DFT results

| Compound | Space group | System | Method | Result |
|---|---|---|---|---|
| HfSSe | No. 15 | - | rMS-RPBEl | calculated lowest direct bandgap 1.007 eV |
| HgZn₃SeTe₃ | No. 156 | bismuth incorporated on the tellurium sublattice (next to 1 Hg and 3 Zn), 1/12 substitution | r2SCAN+rVV10 | substitution energy 1.7 eV |
| MgAu4CuAl2 | R-3m | neutral O interstitial, 32-atom cell, from the pure elements | PBEsol | formation energy E_f -2.1 eV |
| Hf5ZrCO2 | Cm | - | LAK | electronic DOS in a window of about ±0.4 eV centered on the Fermi energy 0.611 states/eV per atom |